Computed values

According to r2SCAN meta-GGA, the (001) surface of GaNb3O9 (space group Pmc21) (remark: may be polar) has an E_surf of 0.71 J/m^2. At the linear response in r²SCAN level, Ru₂GeP (space group P2₁/c, No. 14) shows a λ of 0.27. According to r²SCAN+rVV10, In₂CdGeP₄ (space group I4̄2m, No. 121) has a r2SCAN Boltzmann-transport lattice thermal conductivity κl along the best-conducting direction at 300 K of 20.23 W/m-K. According to r2SCAN meta-GGA, V₂SrO₅ (space group Pmmn, No. 59) has a degree of cancellation of the positive thermal expansivity contribution by negative-γ phonon modes at T = 300 K (r2SCAN meta-GGA) of 0.00 %, a fully quasi-harmonic mean linear thermal expansivity at T = 300 K computed with r2SCAN of 9.7 ×10⁻⁶ K⁻¹ and an isentropic pressure derivative of temperature (∂T/∂p)_S at 300 K (r2SCAN meta-GGA) of 3.75 K/GPa. At the r2SCAN meta-GGA level, IrBa₃ (space group P6₃/mcm, No. 193) shows a shear modulus of 5 GPa and a tensile modulus of 13 GPa. At the r²SCAN+rVV10 level, Ga₂Ac₂Te(011̄5) (space group R3̄m, No. 166) shows an E_surf of 0.85 J/m^2. According to r2SCAN meta-GGA, RuFeLaSrO₆ (space group Pc, No. 7) has an E_form of -2.42 eV atom⁻¹. At the r²SCAN+rVV10 level, the (201) surface of InAs (indium monoarsenide) (space group P4₂/mnm, No. 136) shows an E_surf of 0.61 J/m^2. In experiments on InAs (F-43m), the surface energy is 0.43 J/m² (single crystal, (110) face, indentation).